Calculated properties

Compound & Space group & System & Method & Remark & Result & experimental value \\
\hline
SnGeSi10 & Pm, monoclinic & - & WC & doubtful: it includes the strain energy of another functional's geometry & alloy formation enthalpy from the P21/m parent compounds GeSi5 and SnSi5 3.855 meV/atom & - \\
Na2Li2ScNbN4 & Pm, monoclinic & - & PET-OMat-S (machine-learned potential) & - & largest normal-mode wavenumber at the simulation cell's Brillouin-zone center 671.8 1/cm & - \\
SrAu2As2 (strontium gold arsenide) & P4/nmm, tetragonal & (100) surface, 4.5 Å thin film & GGA-PBEsol & - & surface formation energy 0.59 J m-2 & - \\
HfZr2CN2 & P3m1 & Sn substituting for Zr (next to 6 N), 1 in 8 & GGA-PBEsol & - & unit-cell parameter a 3.262 angstrom; unit-cell edge length c 7.952 angstrom; average bond length at the dopant site (6 nearest neighbors) 2.355 angstrom; relative change in volume per atom 2.008 % & - \\
dizirconium silicide & I4/mcm, tetragonal & - & GGA-PBEsol & - & unit-cell parameter a 6.550 angstrom; unit-cell edge length c 5.262 angstrom; theoretical density 6.193 g/cm³; mean distance to the closest neighbouring atom 2.742 angstrom; minimum distance between any two atoms 2.631 angstrom & a = 6.568 Å (CuAl2 type), density = 6 g/cm³ (C16) \\
Sr2TaTiO6 (strontium tantalum titanium oxide) & Fm-3m, cubic & - & GGA-PBEsol & - & electronic DOS in a window of about ±0.4 eV centered on the Fermi energy 0.203 states/eV per atom; largest normal-mode wavenumber at the simulation cell's Brillouin-zone center 817.7 1/cm & - \\
intermetallic MnInAl & Fmmm, orthorhombic & Ge atom occupying an Al lattice site, Ge doping level: 25% & GGA-PBE & - & electronic DOS in a window of about ±0.4 eV centered on the Fermi energy 0.583 states/eV per atom; spin polarisation near the Fermi level -12.21 %; total spin moment ms of the cell 7.693 μ_B; highest spin moment of any atom 2.270 μ_B & - \\
CdHgSeTe & P3m1 & (11-20) surface, 6.6 Å film & GGA-PBEsol & doubtful: it includes the strain energy of another functional's geometry & surface formation energy 0.27 J m-2 & - \\